{"formula": "pristine TiN(100)", "case": "H2 adsorbed on a full inhibitor layer of 3-hexyne (bound by hexyne → C6H9* + ½ H2; 2.8 per nm²), 1.78 nm² cell", "xc": "rev-vdW-DF2//r2SCAN+rVV10", "remark": "r2SCAN+rVV10 missed its lab check on layers' densities and losses", "adsorption energy for molecular (undissociated) adsorption, negative if favourable [eV]": -0.17}